- Sc2InAl3N6 (space group P-3m1, no. 164), neutral native nitrogen interstitial (N_i), calculated in a cell of 48 atoms: LDA total magnetic moment per cell 1 μB, largest local magnetic moment (spin contribution) 0.201 μB